Calculated properties

[HSE] monoclinic HfO2 (space group P21/c), N on O's site next to a vacancy of O (remark: the host may rearrange around N_O–v_O(+7); N_O–v_O(+7) may not be converged; the host may rearrange around N_O(+6); N_O(+6) may not be converged): binding energy of the complex for Fermi level at the host's own trapped hole's level (isolated defects minus complex) = -1.32 eV